tetragonal Ca<sub>4</sub>FeO<sub>5</sub> (001) surface (I4/m), d<sub>slab</sub> = 9.4 Å by HSE06 → electron affinity 0.96 eV